DFT results

We ran HSE06 on trigonal Hf₂NbSe₃Te₃ [P3m1] (+2% biaxial strain in (0001), no Poisson relaxation) and found that its density of states within about 0.2 eV of the Fermi energy is 0.310 states/eV per atom.
When hexagonal AuCu₆In [P6̄m2] is calculated with r²SCAN, the density of states within about 0.2 eV of the Fermi energy is 0.217 states/eV per atom.
We ran TASK on hexagonal Fe₃Ni [P6₃/mmc] (under 8 GPa pressure) and found that its density of states within about 0.2 eV of the Fermi energy is 0.984 states/eV per atom, its spin polarization near EF is -76.41 % and its largest atomic spin magnetic moment is 2.696 Bohr magnetons.
We ran PBEsol on monoclinic Ag₂Au₆GeSb [C2] and found that its density of states within about 0.2 eV of the Fermi energy is 0.256 states/eV per atom.
When trigonal NbCr₃Al₂C₂ [P3m1] (-3% biaxial strain in (0001), no Poisson relaxation) is calculated with HISS (remark: doubtful: the average over energy may be far from the value at the Fermi level itself, and can even change the other way), the density of states within about 0.2 eV of the Fermi energy is 0.245 states/eV per atom.
We ran BLYP on trigonal Nb₂C [P3̄m1] (strained +1.2% in shear between [11̄00] and [112̄0]) and found that its density of states within about 0.2 eV of the Fermi energy is 0.505 states/eV per atom and its Fermi velocity averaged over the Fermi surface is 2.827 10⁵ m/s.
We ran PBEsol on monoclinic In₂BiSb [P2₁/m] ((100) biaxial strain, ε = -0.75%) (remark: doubtful) and found that its density of states within about 0.2 eV of the Fermi energy is 0.278 states/eV per atom and its E_strain is 0.556 meV atom⁻¹.
When orthorhombic Sr₂Cr₂O₅ [Pmmm] (at the lattice parameters of Sr₂Ti₂O₅) is calculated with optPBE-vdW, the density of states within about 0.2 eV of the Fermi energy is 0.683 states/eV per atom, the spin polarization near EF is 86.50 % and the largest atomic spin magnetic moment is 2.535 Bohr magnetons.
When Zr2O [P-3m1] is calculated with vdW-DF-cx, the density of states within about 0.2 eV of the Fermi energy is 0.327 states/eV per atom, the Fermi velocity averaged over the Fermi surface is 4.779 10⁵ m/s, the modulus of rigidity (Hill average) is 90.57 GPa, the Hill-averaged Young's modulus is 231.3 GPa, the C11 is 305.3 GPa and the C12 is 90.07 GPa.
We ran r²SCAN on trigonal NbV₃CN₃ [P3m1] (at the lattice parameters of NbMo₃CN₃) (remark: doubtful: the cells may be in different spin or electronic states, so their differences needn't come from the stated change) and found that its density of states within about 0.2 eV of the Fermi energy is 0.688 states/eV per atom.
When tetragonal Ir₃Pt₂Al₅ [P4/mmm] ((001) biaxial strain, ε = +2%) is calculated with OFR2, the density of states within about 0.2 eV of the Fermi energy is 0.288 states/eV per atom and the direction-averaged in-plane stress σip (positive for tension) is 2.300 GPa.
When monoclinic BaCdIn [C2/m] is calculated with WC, the density of states within about 0.2 eV of the Fermi energy is 0.680 states/eV per atom.
We ran r²SCAN+rVV10 on Pt5PbP [P4/mmm] (+1.2% biaxial strain in the (110) plane) and found that its density of states within about 0.2 eV of the Fermi energy is 0.337 states/eV per atom, its E_strain is 5.365 meV atom⁻¹ and its direction-averaged in-plane stress σip (positive for tension) is 4.332 GPa.
When hexagonal Nb₂SiC [P6₃/mmc] is calculated with PBEsol, the density of states within about 0.2 eV of the Fermi energy is 0.360 states/eV per atom.
We ran vdW-DF on rhombohedral Mg₄AuCu₂Ga [R3̄m] and found that its density of states within about 0.2 eV of the Fermi energy is 0.271 states/eV per atom.
When trigonal VSn₂Se₆ [P3̄1m] is calculated with LDA (remark: not the ground state; doubtful), the density of states within about 0.2 eV of the Fermi energy is 0.553 states/eV per atom.
We ran PBEsol on rhombohedral PtNi₂In₄ [R3̄m] (uniaxial strain ∥ [0001]: +3%, transverse dimensions constant) and found that its density of states within about 0.2 eV of the Fermi energy is 0.546 states/eV per atom, its E_strain is 5.984 meV atom⁻¹ and its uniaxial stress (tension positive) is 3.310 GPa.
We ran MS-PBEl on trigonal TaSiGe [P3₁12] ([0001] axis strained uniaxially by -2.4%) and found that its density of states within about 0.2 eV of the Fermi energy is 0.328 states/eV per atom.
We ran HLE17 on hexagonal PdNi₅ [P6̄2m] (at the lattice parameters of MnNi₅) and found that its density of states within about 0.2 eV of the Fermi energy is 1.523 states/eV per atom, its spin polarization near EF is -84.14 % and its largest atomic spin magnetic moment is 0.635 Bohr magnetons.
When Cd3SnMgSe5 [R3m] is calculated with r²SCAN, the density of states within about 0.2 eV of the Fermi energy is 0.065 states/eV per atom.
When monoclinic MoP₂ [C2/m] is calculated with PBEsol, the density of states within about 0.2 eV of the Fermi energy is 0.219 states/eV per atom.
When orthorhombic YFeC₂ [Amm2] is calculated with r²SCAN, the density of states within about 0.2 eV of the Fermi energy is 0.439 states/eV per atom, the Fermi velocity averaged over the Fermi surface is 2.968 10⁵ m/s, the spin polarization near EF is -46.60 % and the largest atomic spin magnetic moment is 1.934 Bohr magnetons.
When Pb2SnHg2Se5 [R3m] is calculated with r²SCAN, the density of states within about 0.2 eV of the Fermi energy is 0.135 states/eV per atom.
We ran HSE06 on tetragonal PdAuSb₄ [P4/mmm] and found that its density of states within about 0.2 eV of the Fermi energy is 0.296 states/eV per atom.
When monoclinic HfZrTiSe₆ [Cm] ([100] axis strained uniaxially by -1%) is calculated with GAM, the density of states within about 0.2 eV of the Fermi energy is 0.141 states/eV per atom.
When tetragonal MoSi₂ [P4/mmm] is calculated with r²SCAN, the density of states within about 0.2 eV of the Fermi energy is 0.568 states/eV per atom and the Fermi velocity averaged over the Fermi surface is 3.289 10⁵ m/s.
We ran LDA on monoclinic VReSe₄ [Cm] and found that its density of states within about 0.2 eV of the Fermi energy is 0.373 states/eV per atom.
When Sc2Pb [P4/nmm] is calculated with OFR2, the density of states within about 0.2 eV of the Fermi energy is 0.661 states/eV per atom.
When tetragonal PdCuGa₂ [P4/mmm] is calculated with r²SCAN, the density of states within about 0.2 eV of the Fermi energy is 0.285 states/eV per atom and the Fermi velocity averaged over the Fermi surface is 8.865 10⁵ m/s.
When hexagonal Mg₄IrPtAl₂ [P6̄m2] is calculated with PBEsol, the density of states within about 0.2 eV of the Fermi energy is 0.441 states/eV per atom.
When hexagonal BaCo₂Ge [P6₃/mmc] (under 6 GPa pressure) is calculated with r²SCAN, the density of states within about 0.2 eV of the Fermi energy is 0.331 states/eV per atom, the spin polarization near EF is -15.48 % and the largest atomic spin magnetic moment is 1.703 Bohr magnetons.
We ran r²SCAN on orthorhombic Al₂B₂NAs₃ [Amm2] (at the lattice parameters of Ga₂B₂NAs₃) and found that its density of states within about 0.2 eV of the Fermi energy is 0.121 states/eV per atom.